First-principles data

DFT-r2SCAN gives gold impurity atoms dissolved in hafnium nitride in Fm-3m, No. 225 (rich limits set by the pure elements or spontaneous vacancies, ignoring other compounds) (remark: this method missed its lab check) an equilibrium Ea for Hf-vacancy-assisted diffusion from the ground-state site, Hf-rich of 4.83 eV, a Q (V_N mechanism, equilibrium, Hf-rich, from the most stable site) of 3.29 eV, a Q (V_Hf mechanism, equilibrium, N-rich, from the most stable site) of 3.20 eV and an equilibrium Ea for N-vacancy-assisted diffusion from the ground-state site, N-rich of 5.20 eV.

RPBE on r²SCAN geometries gives dissolved Ru in HfB2 in P6/mmm (rich limits set by the pure elements or spontaneous vacancies, ignoring other compounds) (remark: the same calculation in r2SCAN missed its lab check; may not be converged with the cell's size; this route is in doubt) an equilibrium Ea for Hf-vacancy-assisted diffusion from the ground-state site, Hf-rich of 8.95 eV and a Q (V_Hf mechanism, equilibrium, B-rich, from the most stable site) of 6.02 eV.